Calculated properties

According to PET-OMat-S (machine-learned potential), Ta3Nb3P2N4 (P1, No. 1) has an aggregate shear-wave velocity VS of 3.520 km s⁻¹ and a θD from the mean sound velocity of 498.8 K.
According to DFT (PBEsol), intermetallic Ag3Pt (Pm-3m, No. 221) has an aggregate shear-wave velocity VS of 1.801 km s⁻¹ and a θD from the mean sound velocity of 239.3 K.
According to PET-OMat-S (machine-learned potential), Cd6ZnHgSe8 (P1) has an aggregate shear-wave velocity VS of 1.698 km s⁻¹ and a θD from the mean sound velocity of 184.5 K.
At the PET-OMAD-S (machine-learned potential) level, Mg4Zn2S3Te3 (Cm, No. 8) shows an aggregate shear-wave velocity VS of 2.050 km s⁻¹ and a θD from the mean sound velocity of 231.3 K.